DFT-r2SCAN gives Zr3Rh4Al8 [#225] a calculated band gap of 0.00 eV.

DFT-r2SCAN gives Ca2HfZrO6 [#14] a calculated band gap of 4.77 eV.

DFT-r2SCAN gives CaPd4Pt2 [#139] a calculated band gap of 0.00 eV.

DFT-HSE06 predicts that AgCo2Te4 [#227] has a calculated band gap of 0.00 eV.

DFT-HSE06 predicts that Li2Zr(PO4)2 [#147] has a calculated band gap of 5.66 eV.

DFT-HSE06 predicts that TmYH2Br4 [#187] (remark: 4f levels left out) has a calculated band gap of 4.56 eV.

DFT-HSE06 predicts that Ca4As2Te [#227] has a calculated band gap of 2.08 eV.

r²SCAN+rVV10 gives CsK2TlCl4 [#10] a calculated band gap of 4.39 eV.

DFT-HSE06 predicts that PbPdBr6 [#15] has a calculated band gap of 1.69 eV.

DFT-HSE06 gives CuMn2SnCl8 [P2/m] a calculated band gap of 0.73 eV.

DFT-r2SCAN predicts that Sr2GaAsN [#11] has a calculated band gap of 0.00 eV.

DFT-HSE06 predicts that FrNaIn2Bi2 [#164] has a calculated band gap of 0.00 eV.

DFT-HSE06 gives PtSiS [#198] a calculated band gap of 1.95 eV.

r²SCAN+U predicts that RbMn2PuBr8 [#147] has a calculated band gap of 1.78 eV.

DFT-HSE06 gives K3NpSn2Se6 [#12] a calculated band gap of 0.00 eV.

DFT-r2SCAN predicts that Na3Ir(NO2)6 [#166] has a calculated band gap of 3.01 eV.

DFT-HSE06 predicts that LaAcNi2Sb2 [P-3m1] has a calculated band gap of 0.00 eV.

DFT-HSE06 gives Rb3TlNp2Te6 [C2/m] a calculated band gap of 0.00 eV.

DFT-r2SCAN predicts that MgPd2Zn3 [#12] has a calculated band gap of 0.00 eV.

DFT-HSE06 predicts that Ca3Ga2Ge3 [#63] has a calculated band gap of 0.00 eV.

DFT-HSE06 gives Gd2BiI2 [P-3m1] a calculated band gap of 0.00 eV.

DFT-HSE06 predicts that Cs2InAlCl6 [#225] has a calculated band gap of 3.51 eV.

DFT-HSE06 gives RbCa(NH2)3 [#15] a calculated band gap of 3.47 eV.

DFT-HSE06 gives Na2SmTbSe4 [#10] (remark: 4f levels left out) a calculated band gap of 2.55 eV.